Q: What does HSE06 give for the O(i)-Si(Zr) complex in m-zirconium dioxide (minimum-energy configuration at every charge state) (remark: the supercell may bias an open shell's anisotropy; not checked against measurements)?
A: The formation energy change ΔE_form at the VBM for defect charge +1 and a -1.5% hydrostatic change in cell volume is -2 meV, the formation energy change ΔE_form at the VBM for defect charge +1 and a +1.5% hydrostatic change in cell volume is -13 meV, the formation enthalpy change of the defect in charge state +1 with -2% equibiaxial strain in the (001) plane, Fermi energy at the valence-band edge is -383 meV, the formation enthalpy change of the defect in charge state +1 with +2% equibiaxial strain in the (001) plane, Fermi energy at the valence-band edge is 193 meV, the strain-induced shift in formation energy for charge state q = +1 with E_F at the valence band maximum, uniaxial stress along [100], ε = -1% is -71 meV and the strain-induced shift in formation energy for charge state q = +1 with E_F at the valence band maximum, uniaxial stress along [100], ε = +1% is 71 meV.

Q: What does PBEsol on rescaled r2SCAN geometries give for a free-standing 0.98 nm diameter [111] nanowire of Ta in Im-3m (12 atoms per repeat) (remark: functionals differ widely on its moments)?
A: The highest atom-resolved magnetic moment is 0.00 μB.

Q: What does scalar-relativistic r2SCAN give for a free pair of neutral nitrogen and scandium atoms (N → Sc (at rest), vs. E_lab, classical scattering on the repulsive part of V(r), lowest state found) (remark: not checked against measurements; the basis may hold a barely bound electron too tightly)?
A: The cross-section for nuclear stopping at an energy of 393 eV is 166 eV Å², the cross-section for nuclear stopping at an energy of 1312 eV is 247 eV Å² and the cross-section for nuclear stopping at an energy of 3935 eV is 294 eV Å².

Task: estimate the rev-vdW-DF2 result for a 5-layer stack of BN in Ab Ca Ab Ba Ab stacking (registry given bottom first, anions in caps) (remark: not checked against measurements).
Answer: VB edge position relative to E_vac on the upper side -5.947 eV and conduction band minimum relative to the top vacuum level -1.798 eV